Calculated properties

Task: estimate the r2SCAN+U result for MnCoLiO4 [#91] (element: Li).
Answer: average binding energy per Li atom 5.11 eV, mean deinsertion voltage from the starting composition to the Li-free host 5.11 V, (V_filled − V_empty)/V_empty for Li insertion 2.6 %, decomposition energy after full lithium extraction (negative if stable) 151 meV atom⁻¹ and maximum lattice strain upon complete lithium deintercalation 1.4 %

Task: estimate the r2SCAN+U result for VCuLi2O4 [#33] (element: Li).
Answer: average binding energy per Li atom 3.80 eV, mean deinsertion voltage from the starting composition to the Li-free host 3.80 V, (V_filled − V_empty)/V_empty for Li insertion -9.3 %, decomposition energy after full lithium extraction (negative if stable) 120 meV atom⁻¹ and energy per unit mass of cathode active material vs. Li 1060 Wh/kg